1. a-InGaZnO4, O atom (neighbours Ga at 1.85 Å (which has 4 O), Zn at 1.99 Å (4 O), Zn at 2.00 Å (4 O), In at 2.44 Å (5 O); 1.94 Å from the defect) at an O vacancy (charge +2; the missing O was bonded to 1 In and 2 Zn; nearest metals Zn at 2.0 Å, In at 2.2 Å, Zn at 2.4 Å, Ga at 2.7 Å and Ga at 2.7 Å): r2SCAN with a full core hole (remark: such values missed their lab check; a learned potential made the glass) shift of the onset of the O K-edge absorption (relative to the same atom without the defect) -0.15 eV, shift of the centroid of the O K-edge absorption (relative to the same atom without the defect) 0.04 eV
2. HfZrO4 (No. 7), oxygen self-interstitial complexed with a tungsten-on-hafnium substitution, polar orthorhombic phase, Hf and Zr in alternate (001) planes, charge -2, spin 1, about C1 symmetry, nucleus: Zr with 8 O at 2.06 to 2.87 Å, 3.51 Å from the atom with the most spin: DD-PBE0 on HSE06 geometries net spin on the atom (in its Voronoi cell) 0.004 electrons
3. hcp-Ru STGB (11-23)[1-100] with Ni solute, one solute atom per 0.83 nm²: DFT-r2SCAN (remark: only its sign was checked against measurements; the host has moments that may be an artifact) Rice-Wang change in the work of separation per solute atom (negative if embrittling) (solute at its most stable site on either fracture surface) -0.50 eV, change in the work of separation per area (solute at its most stable site on either fracture surface) -0.10 J/m²
4. Ti-N cleavage by Cl⁻(aq) in Ti(OH)3-NHTi(OH)3 (oxidized Ti nitride surface, cluster model), 3 further explicit waters, etchant at 1 mol/L, a path on which the metal first binds the new group: ωB97M-V/SMD//B3LYP-D4 (remark: this method missed its lab check; the metal has fewer neighbors than in many solids, so may react far more easily than its film; the metal may hold too few waters; ωB97M-V's barriers on metals are below measured ones; forms with a further bridge, which can be much lower, were left out) Gibbs energy barrier at 25 °C (largest rise from the reactants or any minimum reached first) 33.0 kJ/mol, log10 of the Eyring rate per bond in s⁻¹ (25 °C, 1 mol/L of etchant) 7.0
5. WO3 (amorphous), reaction W-O + HCl → W-Cl + H-O of one molecule with one W-O bond, lowest found in a search over such bonds: PBE0-D3(BJ) on r2SCAN+rVV10 geometries (remark: barely checked against measurements; a learned potential made the glass; its cells are open ones, with large voids; probably about 0.2 eV too low, to judge by coupled cluster on molecules; the search is unsure in glasses with a metal; the molecule may have easier ways to react; the attacked bond doesn't fully break) transition-state energy (relative to the free gas and the empty glass) 0.01 eV
6. CH3N(CH)CH2 adsorbed on Al-terminated NiAl(100): rev-vdW-DF2 net Bader charge on the adsorbate -2.18 e, work function change on adsorption (one adsorbate per 1.0 nm²) -0.45 eV, highest harmonic wavenumber of the adsorbate 3012 cm-1
7. interstitial H near the Al2O3/In-terminated InP(001) interface, 4.4 Å into the amorphous Al2O3 from interface 1, the upper cation-terminated (001) face of InP against Al2O3, bonded to 1 O at charge +1, bonded to 2 Al at charge -1: TASK (remark: one site in one model; one charge is only metastable; its depth differs with its charge; the same calculation in HSE06 missed its lab check) transition level above valence band of InP (+1/0) 4.20 eV, transition level above valence band of InP (+1/-1) 2.27 eV
8. 3/4-ML Cl-covered GaN(0001) (ML = one Cl per top Ga), etch step *GaCl + *N + HF(g) + H2O(g) → *GaCl-F + *N-H + H2O(g), where F is shared with Ga and Ga (HF splitting its H-F bond over GaCl and N, with H2O as the proton's relay), at a site where one N atom starts bonded to Ga at 1.93, Ga at 1.94, Ga at 1.95, Ga at 1.98 Å, 1.05 nm² cell: rev-vdW-DF2//r2SCAN+rVV10 (remark: not checked against measurements; other bonds change too; the polar slab has an unscreened field; the product isn't quite the equation's) reaction energy (from the separated reactants to the separated products) 0.66 eV, reaction energy (from the separated reactants to the adsorbed products, before desorption) 0.04 eV, desorption energy of the gaseous product 0.61 eV